Computed values

crystal	symmetry	functional	net spin moment [μ_B/atom]
monoclinic NbTeSCl$_2$	Cm, no. 8	r²SCAN+rVV10	0.00